First-principles data

According to DFT-r2SCAN, dysprosium orthogallate (DyGaO3) in P6_3cm has a density of 7.59 g/cm3 and a decomposition energy ΔEd (compound minus competing phases) of 39 meV per atom.

According to DFT-r2SCAN, YSnP2 in R-3m has a computed Eg of 0.00 eV.

According to DFT-r2SCAN, ScCo3B2 in P6/mmm has a maximum local moment m_max of 0.56 μ_B, a μ_0M_s of 0.00 T, an unsigned degree of spin polarisation at EF of 0.0 % and a ferromagnetic stabilization energy relative to the lowest competing magnetic order of -11 meV per magnetic atom.

At the r2SCAN+rVV10 level, Cs2FNbO3 in Cm shows a density of 5.55 g/cm3, a decomposition energy ΔEd (compound minus competing phases) of 5 meV per atom and a crystal binding energy relative to isolated atoms of 5.35 eV atom⁻¹.

According to DFT-r2SCAN, Mg3Sn in I4/mmm has an enthalpy of formation of -0.11 eV atom⁻¹.

According to DFT-PBEsol, CuH2Rh in R-3m has a logarithmic average phonon frequency ω_log of 30.5 meV, a defect-free London length λL of 42 nm, a ξ_clean of 278 nm, a superconducting gap variation over the Fermi surface of 84 % and a λ⟨ω²⟩ of 1875 meV².

At the DFT-r2SCAN level, Ga2MgSc2 in P4/mbm shows a total solar absorptance of a smooth, flat surface of 42 %, a localised surface plasmon Q factor (−ε1/ε2) for 250 nm light of 0.05, a reflectance R at λ = 250 nm of 45 %, a luminous transmittance in daylight (10 nm film) of 34 % and a difference in reflectivity between polarization directions at a wavelength of 250 nm of 1 points.

According to DFT-r2SCAN, CPbSc2 MAX phase has a ρph(300 K) along the most conductive axis of 18.01 μΩ·cm, a ρ_max/ρ_min over crystal directions of 11.40, a r2SCAN electron-phonon resistivity at 77 K in the Ziman approximation of 4.82 μΩ·cm, a r2SCAN phonon-limited TCR at room temperature of 0.37 % per K, a Drude relaxation time at room temperature (r2SCAN) of 9.0 fs and a ħω_p (r²SCAN) of 4.60 eV.